DFT results

Calculations on the vacancy–vacancy complex (V<sub>Zn</sub>–V<sub>O</sub>) in zinc(II) oxide (ZnO) (charge +2, spin 1, about Cs symmetry, nucleus: Zn with 4 O at 1.94 to 2.01 Å, 2.01 Å from the atom with the most spin, mean of 2 alike, the higher in isotropic coupling's size of 2 such) with r2SCAN on HSE06 geometries yield a ⁶⁷Zn electric quadrupole coupling e²qQ/h of 11.3 MHz and an integrated spin magnetization in the atom's Voronoi volume of 0.017 electrons.
Calculations on the vacancy–tungsten complex (V<sub>Zn</sub>–W<sub>In</sub>) in monoclinic IGZO (InGaZnO<sub>4</sub>) (No. 10) (Ga and Zn ordered in rows, charge +2, spin 1/2, on the In site with 6 O at a mean 2.19 Å, about C1 symmetry, nucleus: Zn with 4 O at 1.97 to 2.00 Å, 2.0 Å from the atom with the most spin) with HSE (remark: not fully relaxed) yield a ⁶⁷Zn electric quadrupole coupling e²qQ/h of 10.5 MHz, a η<sub>Q</sub> of 0.58, an integrated spin magnetization in the atom's Voronoi volume of 0.000 electrons, a N<sub>s</sub>↑ − N<sub>s</sub>↓ in the atom's PAW sphere of -0.004 electrons, an integrated p spin density inside the atomic PAW sphere of -0.006 electrons and a d-orbital spin population in the atom's PAW sphere of 0.008 electrons.
With DD-PBE0 on HSE06 geometries, we obtain for the zinc–gallium complex (Zn<sub>Si</sub>–Ga<sub>Si</sub>) in silicon (Si) (charge 0, spin 1/2, about Cs symmetry, nucleus: Zn with 3 Si at 2.32 to 2.40 Å, part of the defect, 2.39 Å from the atom with the most spin) (remark: probably depends on the cell's size) a ⁶⁷Zn electric quadrupole coupling e²qQ/h of 56.9 MHz and an integrated spin magnetization in the atom's Voronoi volume of 0.080 electrons.